DFT results

Task: estimate the PBEsol+DMFT result for VTi5C6 (space group C2/m) (ε_biax = -0.75% in the (100) plane).
Answer: long-time d-shell moment in the paramagnet (maximum over sites) 0.114 μB, largest instantaneous d-shell magnetic moment 1.697 μB and ratio of the quasiparticle effective mass to the band mass 1.085